Computed values

DFT (r2SCAN) gives the (0001) surface of Y2N (space group R-3m) an ionization energy of 3.79 eV. DFT (r2SCAN) predicts that the praseodymium indate perovskite(121) surface (remark: 4f levels left out) has an ionization energy of 6.06 eV. r²SCAN+U+rVV10 gives the hexagonal chromium(III) bromide(10-10) surface (space group P63/mcm, No. 193) an ionization energy of 7.02 eV. r²SCAN+rVV10 gives the rhombohedral PtZnSr3O6(11-20) surface (space group R-3c, No. 167) an ionization energy of 3.07 eV. DFT (r2SCAN) predicts that the orthorhombic praseodymium orthogallate(121) surface (remark: 4f levels left out) has an ionization energy of 6.56 eV. r²SCAN+rVV10 gives the (10-10) surface of Ca3BiN (space group P63/mmc) an ionization energy of 3.74 eV. DFT (r2SCAN) gives the monoclinic strontium metaniobate(012) surface an ionization energy of 6.07 eV. DFT (r2SCAN) predicts that the monoclinic V3RbO8(001) surface (space group P21/m, No. 11) has an ionization energy of 6.07 eV. r²SCAN+rVV10 predicts that the tetragonal AZTS(001) surface (space group I-42m, No. 121) has an ionization energy of 5.29 eV. r²SCAN+rVV10 gives the rhombohedral ScBi3Se6(11-20) surface (space group R-3, No. 148) an ionization energy of 5.45 eV. DFT (r2SCAN) gives the (0001) surface of skutterudite Sn3Ir2S3 (space group R-3) an ionization energy of 5.67 eV. r²SCAN+rVV10 gives the (010) surface of Mg2CdS3 (space group Cc) an ionization energy of 6.64 eV. DFT (r2SCAN) gives the hexagonal CoK6S4(10-10) surface (space group P63mc, No. 186) an ionization energy of 2.04 eV. DFT (r2SCAN) gives the tetragonal HgBeSi2Sb4(100) surface (space group I-4, No. 82) an ionization energy of 4.81 eV. DFT (r2SCAN) gives the cubic ZnBa2TeO6(111) surface (space group Fm-3m, No. 225) an ionization energy of 4.73 eV. r²SCAN+rVV10 predicts that the orthorhombic SnLi2SeS2(100) surface (space group Cmc21, No. 36) has an ionization energy of 6.15 eV. r²SCAN+rVV10 predicts that the rhombohedral bismuth(III) telluride(0001) surface (space group R-3m, No. 166) has an ionization energy of 5.66 eV. As measured, Bi2Te3 (R-3m) has an ionisation energy of 5.3 eV (photoemission threshold). r²SCAN+U gives the triclinic MoVFeO7(010) surface (space group P-1, No. 2) an ionization energy of 7.66 eV. r²SCAN+rVV10 gives the monoclinic antimony(III) phosphate(001) surface (space group P21/m, No. 11) an ionization energy of 6.59 eV. DFT (r2SCAN) predicts that the orthorhombic TaMg2N3(100) surface (space group Cmc21, No. 36) has an ionization energy of 4.90 eV. r²SCAN+rVV10 gives the orthorhombic AlBa3Sb3(001) surface (space group Cmce, No. 64) an ionization energy of 3.34 eV. DFT (r2SCAN) predicts that the orthorhombic CdAsP(100) surface (space group Pna21, No. 33) has an ionization energy of 4.82 eV. DFT (r2SCAN) predicts that the scandium orthoaluminate perovskite(112) surface has an ionization energy of 6.84 eV. r²SCAN+U predicts that the monoclinic CrAlO3(110) surface (space group C2/c, No. 15) has an ionization energy of 5.64 eV.